Computed values

We ran SevenNet-l3i5 (machine-learned potential) on the point defect Mg_In (site 2 of 3) in In₃Ga₂Al₃As₈ [P222] (1 in 6) and found that its substitution energy is -0.7 eV.
When the (010) surface of Ti3MoCo2Si3 [Amm2] (21.5 Å film) is calculated with r2SCAN, the surface energy is 2.7 J m-2.
We ran RS-DDH on Be₅Zn₅S₈Te₂ [Cm] and found that its calculated largest energy gap near the Fermi level is 2.125 eV and its calculated HOMO-LUMO energy gap ΔEHL is 2.125 eV.
We ran r2SCAN on HfCrSi(100) [Pnma] (13.3 Å film) (remark: doubtful) and found that its net spin moment is 0.3 Bohr magnetons per atom.
When a (001)-oriented slab of BaCuSe₂ (about 9 Å thick (on the ordered crystal's own axes), with S for the outermost Se) is calculated with HSE06, the calculated VBM–CBM gap is 0.0 eV.
When TaNbVO6 [Cm] is calculated with rSCAN, the net spin moment is 0.3 Bohr magnetons per atom.
We ran r²SCAN+D3(BJ)-ATM on the point defect Vac_O[0] (site 3 of 4) in CdTiO₃ [Pmc2₁] (40-atom cell, from the pure elements) and found that its formation energy E_f is 4.9 eV.
We ran r2SCAN on the point defect Se_I (site 3 of 3) in CuInBrI₃ [P1] (1 in 15) and found that its net spin magnetic moment per cell is 1 μ_B and its largest local magnetic moment (spin contribution) is 0.312 μ_B.